Computed values

clean Ru(0001), reaction HfCp(OMe)3 → C8H13HfO3* + H* (by C-H scission; HfCp(OMe)3 = (cyclopentadienyl)trimethoxohafnium), supercell area of 1.01 nm²; r2SCAN+rVV10 (remark: crowded by its periodic images); C-H distance at the transition state (a bond that the reaction breaks) 1.50 Å; lower bound on the transition state's imaginary frequency 810 cm-1; zero-point correction to the transition-state energy (relative to the separated reactants) -0.16 eV
clean W(110), reaction Ru(dmpd)2 → C14H21Ru* + H* (by C-H scission; Ru(dmpd)2 = bis(2,4-dimethylpentadienyl)ruthenium), supercell area of 1.13 nm²; r2SCAN+rVV10 (remark: crowded by its periodic images); C-H distance at the transition state (a bond that the reaction breaks) 1.44 Å; lower bound on the transition state's imaginary frequency 973 cm-1; zero-point correction to the transition-state energy (relative to the separated reactants) -0.52 eV